Simulation summary

[PET-OMAD-S (machine-learned potential)] rhombohedral BaZrP2 (R-3m), neutral interstitial Li atom, 28-atom host supercell, chemical potentials taken from the elemental phases: E_form = -0.3 eV
[GAM] trigonal W5AlN6 (P3m1), neutral W antisite on the Al site, 48-atom host supercell, chemical potentials taken from the elemental phases (remark: doubtful: it includes the strain energy of another functional's geometry): E_form = 2.2 eV
[rev-vdW-DF2] monoclinic Ga4Al2P3Sb3 (Pm), neutral Sb monovacancy (next to 2 Al and 2 Ga), 24-atom host supercell, chemical potentials taken from the elemental phases (remark: doubtful: it includes the strain energy of another functional's geometry): E_form = 2.3 eV
[PET-OMat-S (machine-learned potential)] Zr2VNi3 (R-3m), neutral Zr vacancy, 24-atom cell, from the pure elements: E_form = 2.0 eV